We ran transition-state theory on RPBE with r²SCAN+rVV10's prefactor on Y/Au(111) (single adatom) (remark: the same calculation in r2SCAN+rVV10 missed its lab check on barriers; the prefactor is assumed, and may be tenfold off; only a scale, as the barrier is under 3 kT) and found that its k$_{ex}$ per path, adatom ↔ surface atom (T = 250 °C) is 2.3e+11 s⁻¹ and its k$_{ex}$ per path, adatom ↔ surface atom (T = 400 °C) is 3.9e+11 s⁻¹.
We ran r2SCAN on the (F$_\text{O}$ + V$_\text{O}$) complex in hafnon (hafnium orthosilicate) (Cs-symmetric defect, net charge -1) and found that its smallest bond length r(F–Hf) at the defect centre is 2.059 angstrom and its net integrated spin magnetization is 0 Bohr magnetons.